[r2SCAN] Mo3 N4 Ti1 (space group No. 42): average volume per atom = 9.9 Å^3/atom
[HSE06, on the structure from r2SCANh, of the electrons alone, at long wavelengths] H1 I2 K1 (space group No. 11): HSE06 refractive index = 1.723, HSE06 birefringence = 0.416
[r2SCAN+rVV10] Cd1 Si1 Te4 Tl2 (space group No. 121): ρ = 6.99 g cm⁻³, energy above the convex hull of competing phases = -20 meV atom⁻¹, energy of cohesion = 2.96 eV/atom; vs experiment: density = 7.075 g/cm³ (tetragonal, X-ray density)
[isotropic Eliashberg theory in r2SCAN] Mo3C2 (space group Fddd): superconducting transition temperature from isotropic Eliashberg theory = 16.1 K; vs experiment: Mo3C2 (complex hexagonal, P63/mmc): superconducting temperature = 8 K (transition midpoint)
[r2SCAN's bands fitted to HSE06's (with spin-orbit coupling)] Ba1 Ge1 Li2 Se4 (space group No. 121), temperature: 300, bands: hse06, carriers: holes, doping: 19: electronic band gap used (HSE06 hybrid functional, spin-orbit effects included) = 2.26 eV
[r2SCAN] F1 Mg3 N3 Nb1 (space group No. 160): average volume per atom = 10.9 Å^3/atom
[r2SCAN+rVV10] Cl2 Hf1 O1 (space group No. 71): average volume per atom = 21.5 Å^3/atom
[r2SCAN+rVV10] Bi1 Te2 (space group No. 12): bulk modulus B0 = 24 GPa
[linear response in r2SCAN] scandium nickel borocarbide (ScNi2B2C) (space group No. 63): electron-phonon interaction constant λ = 0.29
[HSE06] ζ-vanadium pentoxide (space group No. 12), temperature: 300: maximum directional lattice thermal conductivity κ_lat at T = 300 K (BTE with HSE06 force constants) = 6.66 W/mK, average isotopically pure lattice thermal conductivity at 300 K (BTE, HSE06) = 4.09 W/mK, Γ_4ph/Γ_total of heat-carrying modes (300 K, BTE, HSE06) = 13.6 %, mean free path above which phonons carry half of the heat at 300 K (Boltzmann transport, HSE06) = 24.5 nm, BTE-calculated a-axis lattice thermal conductivity κL at T = 300 K at the HSE06 level = 2.38 W/mK, lattice thermal conductivity along the b axis at 300 K from the Boltzmann transport equation with HSE06 = 6.66 W/mK; vs experiment: V2O5 (Pmmn): thermal conductivity = 4.4 W/(m K) (298 K)
[r2SCAN+rVV10] Al2 Cs1 Cu1 Te4 (space group No. 40): average volume per atom = 32.9 Å^3/atom
[r2SCAN+rVV10] Al1 Be4 Sb1 Te4 (space group No. 160): bulk modulus B0 = 58 GPa
[r2SCAN] As1 Ba1 Ca2 Cd5 Mg1 P5 (space group No. 8): conduction-band density of states effective mass = 0.16 m₀, hole density-of-states effective mass = 0.84 m₀, minimum CB to CB+1 separation ΔE_min around the CBM = 0.17 eV, m*e along the lightest axis = 0.16 m₀, effective electron mass mn* in the direction of largest mass = 0.20 m₀, vertical energy gap from the conduction band edge to the next band up = 0.23 eV
[r2SCAN] Hf1 Mo3 O8 (space group No. 186): average volume per atom = 12.0 Å^3/atom
[r2SCAN] L12 titanium trialuminide (space group No. 221), spin-orbit: if heavy: logarithmically averaged phonon energy ħω_log = 28.7 meV, λ × mean-squared phonon energy from r2SCAN (SOC correction included, if any) = 323 meV²
[r2SCAN] Li3In2AlTe6 (space group I-42d), (105) surface: E_surf = 0.38 J/m2